Computed values

| Compound | Symmetry | Case | Method | Result |
|---|---|---|---|---|
| VSeTe | - | nanosheet, +3% uniaxial strain along the shortest lattice vector, other dimensions fixed | PBE | calculated band gap 0.29 eV |
| Mo2Zr2TiN5 | R-3m | - | MACE-MPA-0 (machine-learned potential) | energy of formation -1.10 eV/atom |